Simulation summary

r²SCAN run on triclinic ordered Sn0.25Ge0.75S2 (space group P1) finished: mean atomic volume = 25 Å³ per atom